Calculated properties

Crystal & Symmetry & Case & Method & Remark & Result \\
\hline
anatase TiO2 & I41/amd & vacancy of Ti, charge -3, spin 1/2, about C2v symmetry, nucleus: O with 3 Ti at 1.94 to 1.99 Å, 2.66 Å from the atom with the most spin, mean of 4 alike & PBEsol on HSE06 geometries & this charge is never the stable one & isotropic ¹⁷O HFCC -8.82 MHz; oxygen-17 anisotropic hyperfine constant b, defined by A∥ = a + 2b -11.4 MHz; quadrupolar coupling constant χ of oxygen-17 -1.14 MHz; Voronoi atomic spin population ρ 0.072 electrons \\
monoclinic IGZO & P2/m & Fe atom occupying a Ga lattice site (Fe$_{\mathrm{Ga}}$), Ga and Zn ordered in rows, charge 0, spin 5/2, about Cs symmetry, nucleus: O with 1 Ga at 1.87 Å, 2 Zn at 1.98 Å and 1 Fe at 2.17 Å, 2.17 Å from the atom with the most spin & PBEsol on HSE06 geometries & - & isotropic ¹⁷O HFCC -7.34 MHz; oxygen-17 anisotropic hyperfine constant b, defined by A∥ = a + 2b -2.84 MHz; Voronoi atomic spin population ρ 0.077 electrons \\